[HSE06 ΔSCF on r2SCAN+rVV10 geometries] amorphous SiO2 with 4.1 OH per nm², C atom (in a molecule with no bond to the surface; bonded to 2 H and 2 C; 1.3 Å below the adsorbate-free surface's top heavy atom) of intact adsorbed BuSH, coverage 0.69 per nm² (remark: its lab check passed, but had no case like this; one small patch, and a learned potential made the glass; the surface is metastable, as it has a lower form): core-level C 1s binding energy (from the vacuum level of the adsorbate-free surface, calibrated to one measured line) = 289.88 eV